bare Al(111) surface, ordered monolayer of the carboxylic acid C19H38O2 (R-COOH → RCOO* + ½ H2, R = octadecyl) by rev-vdW-DF2 (remark: this kind of calculation missed its lab check) → optimal packing density among 3.63, 4.15 and 4.84 (lowest energy per molecule) 4.15 molecules/nm²
SiO2/Si0.75Ge0.25(001) strained to Si, Si dangling bond (backed by two Si and one Ge, a model of the Pb1 centre) near the interface, 1.0 Å into the Si0.75Ge0.25 from interface 1, total charge 0, reaction: Si-H → bare Si + H on a nearby anion by r2SCAN + transition-state theory with a kT/h prefactor (remark: one path at one site in one model; the same calculation in HSE06 missed its lab check) → log10(k_forward [s⁻¹]), ZPE included, at 125 °C -23.3, log10(k_forward [s⁻¹]), ZPE included, at 400 °C -8.3, log10(k_rev/s⁻¹) with zero-point energy correction at 125 °C 9.5, log10(k_rev/s⁻¹) with zero-point energy correction at 400 °C 11.1
perovskite BaZrO3 with 1 Y for Zr and 1 interstitial H in 8 formula units, lowest arrangement found, stress-free, space group P1, pseudocubic axes a ≤ b ≤ c, single domain at 0 K and fixed strain by DFT (LDA) (remark: the same calculation in r2SCAN+rVV10 missed its lab check; the cell is polar, so this may be a frozen ferroelectric's response) → lowest principal static dielectric constant 37.9, second-largest principal static dielectric constant 43.4, static dielectric constant ε_s (largest principal component) 53.8
loss of one H atom from adsorbed CH3CH2OH to the Rh(111) surface, leaving CH3CH2O* and H*, at a CH2CHCH2 precoverage of 3.0 per nm², slab area 1.01 × 10⁻¹⁴ cm² per cell by RPBE//rev-vdW-DF2 → activation energy of the reverse reaction from the separately adsorbed products 0.70 eV
t-Hf0.5Zr0.5O2:Ba (P42/nmc) with 3.12% Ba on the cation sublattice and 1.56% charge-compensating V_O on the O sublattice, coherent with the (111) plane of the polar phase at +3% biaxial strain, in its own most stable orientation, one SQS supercell (Zr16Hf15BaO63) by DFT (LDA) (remark: the same calculation in r2SCAN+rVV10 missed its lab check; the tetragonal cell is distorted, and is tetragonal only on average) → relative energy (polar Pca2_1 film = 0) 10.0 meV per formula unit
amorphous In-Zn oxide (In:Zn = 5:1), O atom (bonded to 4 In; 2.75 Å from the defect) at an O vacancy (charge +2; the missing O was bonded to 2 In and 1 Zn; nearest metals Zn at 2.3 Å, In at 2.5 Å, In at 2.9 Å, Zn at 3.2 Å and In at 3.2 Å) by DFT-r2SCAN (remark: not checked against measurements; a learned potential made the glass; without the cell's charged background, about 0.2 eV higher per unit of positive charge; with the core hole its sign may differ) → initial-state chemical shift of the O 1s binding energy from its mean in the defect-free film 0.19 eV, initial-state O 1s core-level binding energy shift relative to the same atom in the defect-free structure 0.13 eV
monoclinic HfO2 (space group P21/c), Co on Hf's site, charge -2, 3 unpaired electrons by DFT-HSE06 → Co–O distance (7th nearest O atom) 2.43 Å, k_stretch(Co–O) for the 7th nearest O -1.4 eV/Å²
(Ca, Zr) co-substituted perovskite SrTiO3 (2 Ca on Sr sites and 2 Zr on Ti sites per 8 formula units), one special quasirandom structure, stress-free, space group P1 by r2SCAN+rVV10 (remark: not checked against measurements) → O character of the VBM 0.97, CBM Ti fraction 0.88, CBM O fraction 0.07